reaction AlH2(dmap)* → AlH2* + dmap* on Al/Ni-terminated NiAl(110), dmap: 1-dimethylamino-2-propoxide by RPBE//rev-vdW-DF2 (remark: this method puts whole depositions too far uphill) → reaction energy (each species adsorbed separately) 0.99 eV
Cu2O(100) with 5.6 bridging OH per nm² (a model of copper's native oxide), reaction C6H11* + H2O → C6H12O + H* at a full inhibitor layer of 3-hexyne (bound by hexyne + H* → C6H11*; 2.8 per nm²), 1.43 nm² cell by HSE06-D3(BJ)//r2SCAN+rVV10 (remark: r2SCAN+rVV10 missed its lab check on layers' densities and losses) → reaction energy (from the separated reactants to the adsorbed products) -0.37 eV, reaction energy (from the separated reactants to the separated products) 1.58 eV, reaction energy (from the separated reactants to the separated products, with the surface annealed) 0.40 eV, desorption energy of the gaseous product 1.95 eV